AlHfAu₂ in Fm3̄m, cubic by DFT-r2SCAN => bulk modulus 158 GPa
Sn₂Ag₂Ca₃P₄ in P3̄m1, trigonal by r2SCAN+rVV10 => magnetic moment 0.00 μB per atom
Gd2Fe2I in P63/mmc by DFT-r2SCAN (remark: the magnetic order is undecided) => magnetic moment 2.32 μB per atom
Sc2Ge3Te in Cmcm by DFT-r2SCAN => formation energy -0.72 eV per atom